DFT results

[DFT-r2SCAN] barium strontium indium germanide BaSr3In8Ge15 [R3]: shear modulus = 23 GPa, Young's modulus = 59 GPa
[r2SCAN+U] Sr3Fe2Si3O12 [Ia-3d]: shear modulus = 82 GPa, Young's modulus = 208 GPa
[DFT-r2SCAN] BeCs8O16Ti4Zn3 [P1]: shear modulus = 24 GPa, Young's modulus = 63 GPa
[DFT-r2SCAN] WSi2As4 [R3m]: shear modulus = 25.4 GPa, Young's modulus = 62 GPa
[r2SCAN+rVV10] AlBrCl5GaH4S2 [P1]: shear modulus = 6 GPa, Young's modulus = 14 GPa
[DFT-r2SCAN] Sc8OsIr7 intermetallic [Pm-3m]: shear modulus = 90 GPa, Young's modulus = 233 GPa
[r2SCAN+D4] SSeW [P-3m1]: shear modulus = 39 GPa, Young's modulus = 94 GPa
[r2SCAN+rVV10] Hf4Be2GeSiTe2 [Pmm2]: shear modulus = 46 GPa, Young's modulus = 113 GPa